DFT results

TiNbRu2 (110) surface (P4/mmm), thickness t = 8.6 Å; DFT-r2SCAN (remark: doubtful); DOS near E_F (about ±0.2 eV) 0.675 states/eV per atom
CoCuSi4 (11-20) surface (R-3m), thickness t = 5.8 Å; SevenNet-0 (machine-learned potential); γ_surf 1.0 J/m^2
Bi3Se4 (R-3m), nanosheet, N = 2 layers; PBE+D3(BJ); mean NN distance 2.907 Å; z_max − z_min of the atomic positions 22.46 Å; average spacing between adjacent layers 12.47 Å
TaNb2AsP2 (Cm), Si substituting for P (site 3 of 4), 1 in 12; DFT (LDA) (remark: doubtful: it includes the strain energy of another functional's geometry); energy of substitution 1.5 eV
CsCl-type RuSi (Pm-3m); DFT-PBE (remark: doubtful); DOS near E_F (about ±0.2 eV) 0.116 states/eV per atom
BaSrTi2O6 (Fm-3m); DFT-PBE; cell volume per atom 13 Å3/atom
orthorhombic BaTiO3, neutral interstitial H, 30 atoms per supercell, pure elements as reference; DFT-r2SCAN (remark: doubtful: it includes the strain energy of another functional's geometry); defect formation enthalpy ΔH_f 1.2 eV
Zn6Se3TeS2 (P2); MACE-MPA-0 (machine-learned potential); enthalpy of formation -0.5 eV atom⁻¹